With r2SCAN, we obtain for orthorhombic Ga$_{2}$Ca$_{2}$O$_{5}$ (Ima2) a formation energy per atom of -2.63 eV/atom. Calculations on the (001) surface plane of monoclinic PdNa$_{2}$F$_{5}$ (P2$_{1}$/c) with r²SCAN+rVV10 (remark: about 1.2 eV more on a face of like energy) yield an E$_{vac}$ − E$_{VBM}$ (semilocal DFT) of 5.64 eV and an electron affinity E$_{ea}$ calculated with a semilocal XC functional of 4.35 eV. Calculations on cubic Hg$_{8}$Au$_{5}$ (I-43m) with r2SCAN yield a net magnetization of 0.00 μB per atom. Calculations on the (21-32) surface plane of hexagonal CoFe$_{4}$Sm (P-6m2) with r2SCAN yield a surface energy per unit area of 2.03 J m-2. Calculations on the (100) surface of NaBa4B10O18ClF2 (P21/c) with r2SCAN yield a surface energy per unit area of 0.69 J m-2. Calculations on alpha-zirconium nitride iodide (Pmmn) with r²SCAN+rVV10 yield a cell volume per atom of 24.3 Å3/atom. With r2SCAN, we obtain for La3Ag8Al3 (C2/m) a cell volume per atom of 21.5 Å3/atom. Calculations on orthorhombic SnAg$_{2}$K$_{2}$Te$_{4}$ (Fmm2) with r²SCAN+rVV10 yield a net magnetization of 0.00 μB per atom.